Computed values

DFT (r2SCAN) run on α-quartz SiO2 (P3221), interstitial K, net spin 0 μB at charge +1 and 1 μB at charge 0 (remark: one charge is never the lowest (negative U); one vibration describes it poorly; from an extrapolated curve; such values missed their lab check) finished: Huang–Rhys S of the final charge state 0 after a vertical transition at the geometry of charge state +1 = 140